DFT results

With r2SCAN+rVV10, we obtain for the reaction O-Ti(OMe)3* + H2O → O-Ti(OH)(OMe)2* + MeOH (co-reactant's ligand exchange; following O-H* + Ti(OMe)4 → O-Ti(OMe)3* + MeOH; the grafted Ti is bonded to one O and one OH of the surface) on α-cristobalite SiO2(101) with 4.9 single silanols per nm² (1.63 nm² cell) (remark: not checked against measurements) an adsorption energy before reaction (negative if bound) of -0.80 eV, a reaction energy (from the separated reactants to the separated products) of 0.17 eV, a reaction energy (from the separated reactants to the separated products, at the best site found) of 0.09 eV, a reaction energy (from the separated reactants to the adsorbed products, before desorption) of -0.68 eV and a desorption energy of the gaseous product of 0.85 eV.